With r2SCAN molecular dynamics, we obtain for one impact of a neutral 15 eV Ar atom on rearranged a-Si₃N₄ + F + NH system (incident along the normal, aimed at a point 0.1 Å from the middle of the widest gap between the top atoms, on a line that passes 0.24 Å from H 1.7 Å below the top and 0.37 Å from N 2.5 Å below the top, slab at 0 K) (remark: not checked against measurements; one trajectory, not a mean; a learned potential made the glass) a no. of slab bonds still broken at the end of 0.00. Calculations on one impact of a neutral 25 eV Ne atom on fluorinated monoclinic HfO₂(1̄11) surface with 18.3 F atoms per nm² (incident along the normal, aimed at a point 0.1 Å from the highest Hf atom, on a line that passes 0.54 Å from F 1.8 Å above the top and 0.10 Å from Hf at the top, slab at 0 K) with r2SCAN molecular dynamics (remark: not checked against measurements; one trajectory, not a mean) yield a number of slab bonds broken and not re-formed between the remaining atoms after relaxation of 8 and a count of newly formed bonds among the remaining slab atoms after relaxation of 8.